DFT results

atomic Cl adsorbed on fluorinated wurtzite ZnO(10-10), with 11.9 F per nm² (θ = 0.75 nm⁻²) was studied in r2SCAN+rVV10 (remark: the gap nearly closes, so it's sensitive to the cell and method; the surface is metastable, as it has a lower form; a bond of the surface opens), where its E_def(surface) equals 2.04 eV, its interaction energy of the strained adsorbate and surface in the distortion/interaction analysis equals -3.56 eV, its nonlocal dispersion contribution to the adsorption energy equals -0.23 eV, its ΔZPE_ads equals 0.03 eV and its top harmonic vibrational wavenumber of the adsorbate equals 307 cm^-1.
IrCl(CO)/IrSi(011), Si-terminated, axes b < a < c was studied in rev-vdW-DF2 (remark: some starts fell apart, so it may be short-lived), where its d_min(Ir–Si), adsorbate Ir to surface Si equals 2.30 Å, its shortest Ir_ads–Ir_surf distance equals 2.72 Å, its iridium–carbon bond length in the adsorbate equals 1.86 Å, its carbon–oxygen bond length in the adsorbate equals 1.16 Å and its iridium–chlorine bond length in the adsorbate equals 2.36 Å.
Within HSE06 on HSE06+D3(BJ) geometries, an O atom (bonded to 3 Hf at 2.05 to 2.29 Å; 6.3 Å into the amorphous HfO2 from the interface) in a stack of amorphous HfO2 on monolayer WS2 (remark: one small model of the interface) is found to have an IAO-derived net atomic charge q(O) in the ground state of -0.80 e.
A substitutional mercury impurity at the zirconium site in monoclinic zirconia (P21/c, no. 14) (net spin moment: 1 μB for charge +1, 0 μB for charge 0, metastable defect configuration for charge +1) was studied in DD-r2SCAN (remark: such values missed their lab check), where its full width at half maximum of the emission band at 0 K for electron capture at charge +1 equals 0.52 eV.
Within r2SCAN+rVV10, a (101) superlattice of rutile TiO2 and SnO2 (2 and 1 cation planes in turn, stress-free, space group P21/c, the ideal rutile cell's axes) (remark: not checked against measurements; the rutile cell can't hold a distortion that may lower it) is found to have an a-axis length of 4.645 Å, a lattice constant b of 4.654 Å, a cell length c of 3.048 Å, a volume per f.u. of 32.95 Å^3 and a maximum deviation of the cell angles from 90° of 0.1 deg.
Within rev-vdW-DF2, the CH2CHCH(CH2)O* + O* → CH2CH(O)CHCH* + OH* step on the (110) surface of Mo is found to have a length of the breaking C-H bond in the transition state of 1.57 Å, a H-O bond length in the transition state (forming bond) of 1.24 Å, a TS imaginary mode frequency with a frozen slab (absolute value) of 1485 cm^-1, a net Bader charge of the adsorbate at the transition state of -2.77 e and a ZPE correction to E_a,fwd of -0.18 eV.
Within r2SCAN with HSE06 band edges, interstitial tungsten in monoclinic ScAl7N8 (Cm, no. 8) (alloy with ordered site occupancies) (remark: a lower state may be missing; spin-orbit coupling matters here, and is left out; less sure for a partly filled d or f shell; an unsure finite-size correction; the host's gap may be too narrow) is found to have an ε(5+/6+) − E_v of 0.62 eV, an E_c − ε(5+/6+) of 4.72 eV, an ε(4+/5+) − E_v of 0.94 eV, an E_c − ε(4+/5+) of 4.40 eV, an ε(3+/4+) − E_v of 1.60 eV and an E_c − ε(3+/4+) of 3.74 eV.
Within transition-state theory on ωB97M-V//r2SCAN+rVV10, the reaction Si-H* + AsH3 → Si-AsH2* + H2 on H-terminated Si(110) (one H per top-layer Si atom) (1.25 nm² supercell, gas pressure 10 Pa) (remark: r2SCAN+rVV10 missed its lab check on sticking probabilities) is found to have an Arrhenius activation energy for reaction from the adsorbed state (250 °C) of 2.39 eV, a log k (base 10, k in s⁻¹) for the surface reaction from the adsorbed state at 250 °C of -11.4, a log k_b (base 10, backward reaction, s⁻¹) at 250 °C of -15.2 and a lg of the reactive collision probability at the surface at 250 °C of -24.5.
Within ωB97M-V/C-PCM//B3LYP-D4, the aqueous oxidation of the Ga-N bond of GaCl2(H2O)-NH2 (a cluster model of GaN) by Br2 (3 further explicit waters, etchant at 1 mol/L) (remark: this method missed its lab check; includes the metal's uptake of water; the metal may hold too few waters) is found to have a complexation free energy at 25 °C (reactant complex minus separated reactants) of 22.5 kJ mol⁻¹ and a product-complex free energy at 25 °C, referenced to the free reactants of 14.0 kJ mol⁻¹.
a freestanding (010)-oriented HfO2 thin film 2 cation layers thick, cut from the ferroelectric orthorhombic Pca2_1 phase (polar c axis, optimized in-plane lattice constants, as-cut surface areas used, unpassivated) was studied in one-shot HSE06 on r2SCAN+rVV10 orbitals and geometries (remark: not checked against measurements), where its energy of the parent bulk crystal relative to the bulk monoclinic (P21/c) phase equals 71.9 meV per cation.
Within harmonic transition-state theory on RPBE//rev-vdW-DF2, the reaction Ir(Cp)* → Ir(cyclo[CCHCHCHCH])* + H* on Ir(211) is found to have a decadic logarithm of the forward rate coefficient in s⁻¹ at 200 °C of 6.1, a decadic logarithm of the forward rate coefficient in s⁻¹ at 300 °C of 7.3, a decadic logarithm of the forward rate coefficient in s⁻¹ at 400 °C of 8.2 and a log10 of the backward rate constant in site⁻¹ s⁻¹ at 300 °C and unit coverages of 6.7.
Within ωB97M-V//ωB97X-D3(BJ), the gas-phase dissociation ZnMe(CH2Ph)⁺ → Zn(CH2Ph)⁺ + CH3 (remark: not checked against measurements) is found to have an energy change on dissociation at 0 K of 2.31 eV.
Within transition-state theory on rev-vdW-DF2//r2SCAN+rVV10, HfCl4 adsorbed on a full inhibitor layer of thiophene (bound by thiophene → C4H4S*; 2.7 per nm²), less one molecule per cell, on W(110) (clean surface) (slab cell with a surface area of 1.48 nm²) (remark: not checked against measurements; with estimated vibrations) is found to have an Arrhenius E_a for molecular desorption at 250 °C of 2.25 eV, a log10[k_des,mol (s⁻¹)] at 150 °C of -8.5, a log10[k_des,mol (s⁻¹)] at 250 °C of -3.3 and a log10[k_des,mol (s⁻¹)] at 350 °C of 0.1.
Within rev-vdW-DF2 with spin-orbit coupling, a 4-layer stack of H-MoTe2 in AbA BcB AbA BcB stacking (anion positions in capital letters, lowest atomic plane first) (remark: not checked against measurements) is found to have a K-point valence band edge referenced to the upper vacuum level of -4.948 eV, a VBM weight on layer 1 from the bottom of 1 %, a VBM weight on layer 2 from the bottom of 44 %, a VBM weight on layer 3 from the bottom of 2 %, a VBM weight on layer 4 from the bottom of 53 % and a conduction band minimum at 0.63 of the way along Γ–K relative to the top vacuum level of -4.156 eV.
Within LAK ΔSCF on r2SCAN geometries, an O atom (neighbours Ga at 1.80 Å (which has 4 O), Zn at 1.90 Å (4 O), Zn at 2.01 Å (4 O); 1.72 Å from the defect) at an O vacancy (charge +2; the missing O was bonded to 1 In, 1 Ga and 1 Zn; nearest metals Zn at 1.7 Å, In at 2.3 Å, Ga at 2.3 Å, Ga at 3.3 Å and Zn at 3.5 Å) in a-InGaZnO4 at a low density of 4.75 g/cm³ (remark: not checked against measurements; a learned potential made the glass; without the cell's charged background, about 0.2 eV higher per unit of positive charge) is found to have a ΔBE(O 1s) relative to the O mean in the defect-free film of 0.72 eV.
The reaction Si-H + HBr → Si-Br + H2 of one molecule with one Si-H bond in Si44N62H26 supercell representing amorphous SiN:H with 20 at% H (cleavage of one 1.48 Å bond chosen for a low-lying transition state, the Si under attack having one H neighbor at 1.48 Å and three N at 1.72, 1.73 and 1.75 Å, the leaving H bonded to 1 Si) was studied in transition-state theory on r2SCAN+rVV10 (remark: not checked against measurements; the glass is a bond-switching model; may be several orders of magnitude too high; no tunnelling or back reaction), where its base-10 logarithm of the unimolecular rate constant in s⁻¹ for reaction of the pre-reactive complex at 25 °C equals -11.8 and its log10 of the number of reactions per bond per second at 25 °C when equilibrated with the gas at 1 bar equals -11.8.
the reaction of H3O⁺(aq) with the SiGe model cluster SiH2(GeH3)-GeH3 that hydrolyzes the Si–Ge bond (3 more waters included explicitly, 1 mol dm⁻³ etchant, proceeds directly with no adduct) was studied in ωB97M-V/SMD//B3LYP-D4 (remark: this method missed its lab check; probably too high, as the hydronium must stay beside the bond), where its complexation free energy at 25 °C (reactant complex minus separated reactants) equals 35.7 kJ mol⁻¹, its ΔG(TS) vs. isolated reactants at 25 °C (Si–O formation, Si–Ge scission, 2 H transfers) equals 165.5 kJ mol⁻¹ and its product-complex free energy at 25 °C, referenced to the free reactants equals -5.2 kJ mol⁻¹.
Within LAK on r2SCAN geometries, a Zn atom (bonded to 5 O at 1.86 to 2.31 Å) in a-In–Ga–Zn–O with cation ratio In:Ga:Zn = 1:2:1 (defect-free, melt-quenched sample 1) (remark: such values missed their lab check; a learned potential made the glass) is found to have a C_Q(⁶⁷Zn) of -27.5 MHz.
formation of the CO⁺ fragment ion via e⁻ + Fe(CO) → Fe + CO⁺ + 2e⁻ in the gas phase was studied in ωB97M-V//ωB97X-D3(BJ) (remark: not checked against measurements; a ground state's spin is unsure; the neutral has a lower form), where its 0 K thermochemical threshold energy equals 14.12 eV.
an isolated pair of neutral C and Fe atoms (lowest electronic state found, spin-unrestricted) was studied in scalar-relativistic r2SCAN (remark: spin-contaminated, so the true ground state's may differ), where its number of unpaired electrons (n_α − n_β) at r = 0.6 Å equals 0.00.
The band of the symmetric Si-H stretch of SiH2 bonded to Ge and Si (one mode per cell) at the reacting site after the step Si2H6(g) → Si2H5* + H* (at neighbouring atoms of two dimers in one row (bare Ge and bare Ge)) on clean, 2×1-reconstructed (001) face of germanium (A_cell = 2.6 nm²) was studied in GGA-PBEsol (remark: the product may have lower forms), where its bond length averaged over the stretching bonds equals 1.502 Å.
The (0001) SF with the Zhdanov sequence (3,3) in hexagonal SiC (silicon carbide) (P63mc, no. 186) (polytype 4H (Ramsdell), Zhdanov stacking sequence running towards the Si face) was studied in LDA on r2SCAN geometries (remark: not checked against measurements), where its fault energy per unit area equals 4.5 mJ/m².
polar orthorhombic (space group No. 29) Hf0.5Zr0.5O2 co-substituted with Al (3.12% of cation sites) and Sc (3.12% of cation sites) plus compensating O-site vacancies (1.56% of O sites) (mechanically free, single Hf15Zr15AlScO63 SQS, monodomain, long axis as 1, polarization as 3, sign of P taken from the fluorite reference) was studied in DFT-LDA (remark: not checked against measurements), where its second-order elastic constant C44 equals 82 GPa, its second-order elastic constant C55 equals 83 GPa and its second-order elastic constant C66 equals 121 GPa.
Cl on O's site in amorphous In-Ga oxide (In:Ga = 1:1) (mean over sites) was studied in HSE06 (relaxed in HSE06) (remark: a learned potential made the glass; not checked against measurements; the sites that gave a value needn't be typical), where its ΔE_rxn of O vacancy filling (½Cl2 reference, charge 0 → +1, E_F = E_C, negative when favored) equals -1.67 eV.
Within HSE06 on r2SCAN geometries, an O atom (bonded to 1 In and 3 Zn; 3.73 Å from the defect) at an O vacancy holding two H (charge +2; as one H on metal and a hydroxyl; the missing O was bonded to 2 Ga and 1 Zn; nearest metals Ga at 1.7 Å, Zn at 1.9 Å, Ga at 2.5 Å, Ga at 3.1 Å and In at 3.5 Å) in a-In–Ga–Zn–O with cation ratio In:Ga:Zn = 1:3:2 (remark: such values missed their lab check; a learned potential made the glass) is found to have a ¹⁷O quadrupole coupling C_Q (eQV_zz/h) of 2.57 MHz.
V/N co-substituted polar orthorhombic HfO2, V at 12.5% of the cation sublattice and N at 6.25% of the anion sublattice (fully relaxed, single Hf28V4O60N4 SQS) was studied in r2SCAN+rVV10, where its average effective coordination number of N equals 1.0 and its d_mean(N), bond length equals 1.648 Å.
gaseous Mo(EtCp)(CO)(NO)⁻ (doublet, anion of: carbonyl(ethylcyclopentadienyl)(nitrosyl)molybdenum) was studied in ωB97X-D3(BJ), where its Hirshfeld spin density on the CO ligand equals 0.02 and its Hirshfeld spin population on the nitrosyl ligand equals -0.10.
the gas-phase reaction WF(OH)5 → WF(OH)4 + OH was studied in ωB97M(2)//PBE0-D3(BJ) (remark: not checked against measurements), where its bond dissociation enthalpy, ΔH_298 equals 341.6 kJ mol⁻¹.
A Ga atom (bonded to 5 O; 2.55 Å from the defect) at interstitial H (charge -1; as a hydroxyl; nearest metals Ga at 2.4 Å, Ga at 2.6 Å, Ga at 2.6 Å, Ga at 2.8 Å and Zn at 2.8 Å) in amorphous Ga-Zn oxide (Ga:Zn = 5:1) was studied in HSE06 on r2SCAN geometries (remark: such values missed their lab check; a learned potential made the glass; it may ionize in a larger cell; metals trap two of the electrons, and in HSE06 such forms are almost never as stable as charge +1; includes a lasting rearrangement of the glass), where its nuclear quadrupole coupling constant C_Q of ⁷¹Ga equals 12.4 MHz.
a 4-atom Al cluster on the bare TiN(100) surface (unreacted with the surface) was studied in RPBE (remark: the same calculation in r2SCAN+rVV10 missed its lab check), where its energy of the heaped or upright form less the flat-lying form equals 1.16 eV.
A substitutional phosphorus impurity at the gallium site in GaAs (gallium arsenide) (total magnetization (μB): 0 for q = +2, 1 for q = +1) was studied in HSE06 hybrid DFT (remark: such values missed their lab check), where its full width at half maximum of the emission band at 0 K for electron capture at charge +2 equals 0.14 eV and its emission bandwidth at 0 K for hole capture by a center of charge +1 equals 0.14 eV.
An O atom (neighbours Ga at 1.82 Å (which has 4 O), Ga at 1.83 Å (4 O); H at 2.03 Å; 2.03 Å from the defect) with the most spin in its sphere at interstitial H (charge 0; as H on metal; nearest metals Ga at 1.8 Å, Ga at 2.2 Å, Ga at 2.6 Å, Ga at 2.8 Å and Ga at 3.4 Å) in amorphous Ga2O3 was studied in HSE06 on r2SCAN geometries (remark: a learned potential made the glass; this form is never the stable one in HSE06), where its s-like net spin within the atom's PAW radius equals 0.006 electrons and its p component of the local spin magnetization in the PAW sphere equals 0.336 electrons.